- clean (110) facet of W, (cyclopentadienyl)tris(dimethylamido)hafnium adsorbed on a full inhibitor layer of 1-octanethiol (bound by OctSH → C8H17S* + ½ H2; 6.1 per nm²), less one molecule per cell,, 1.48 nm² supercell: transition-state theory on optB88-vdW//r2SCAN+rVV10 (remark: not checked against measurements; with estimated vibrations) log10 of the rate constant of molecular desorption in s⁻¹ (150 °C) 10.8, log10 of the rate constant of molecular desorption in s⁻¹ (250 °C) 12.4
- a-HfO2 (6.7 OH/nm²), reaction [C5H7O2]* + Hf(MeCp)2Me2 → Me* + [C5H7O2]Hf(MeCp)2Me* (Hf(MeCp)2Me2 = dimethylbis(methylcyclopentadienyl)hafnium) at a full inhibitor layer of acetylacetone (enol) (bound by Hacac + OH* → C5H7O2* + H2O; 3.3 per nm²), less one molecule per cell,, in-plane cell area 1.19 nm², pressure of the gas 10 Pa: transition-state theory on ωB97M-V//r2SCAN+rVV10 (remark: not checked against measurements; an unconfirmed saddle; one patch of a glass that a learned potential made; with estimated vibrations) log10 of the rate constant of the reaction from the adsorbed state in s⁻¹ (250 °C) -9.5